{"formula": "Sn3MgS4", "sg": "R-3m, rhombohedral", "xc": "SevenNet-l3i5 (machine-learned potential)", "compression modulus [GPa]": 56}
{"formula": "Y6Ru4ZnCd", "sg": "P4/mmm", "case": "-2.25% uniaxial strain along [001]", "xc": "r2SCAN", "atomic volume [Å³/atom]": 21.0}